Crystal & Symmetry & System & Functional & Shortest Sr–P separation, defect charge 0 [Å] & off-center displacement of Sr (charge state 0) [Å] & Shortest Sr–P separation, defect charge -1 [Å] & off-center displacement of Sr (charge state -1) [Å] \\
\hline
InAlP2 & P-4m2 & Sr on In's site & DFT-r2SCAN & 2.81 & 0.34 & 2.82 & 0.03 \\